Ni-site Cu in amorphous Zr₆₁Ni₃₉, average over sites / RPBE on r2SCAN geometries (remark: not checked against measurements; a learned potential made the glass; only 2 sites gave a value) / site-substitution energy against elemental bulk Cu and Ni 0.49 eV